Calculated properties

HSE06 predicts that a two-dimensional crystal of ordered InTe0.5Se0.25S0.25 (Cm, no. 8) (1 layer) has a calculated energy gap of 1.73 eV.

PBEsol predicts that the (001) surface of InI (Cmcm) (9.3 Å film) has an EA of 3.58 eV.

PBEsol gives the (111) surface plane of fluorite-type PtAl2 (10.2 Å film) a surface energy γ of 1.30 J/m².

PBE gives a film with its surfaces parallel to the (0001) planes of intermetallic Rb3Bi (about 12 Å thick, with Cs for the outermost Rb) a mean distance to the closest neighbouring atom of 3.874 Å, a height difference Δz between the highest and lowest atoms of 9.996 Å and a substituent–host nearest-neighbor distance in the film of 4.087 Å.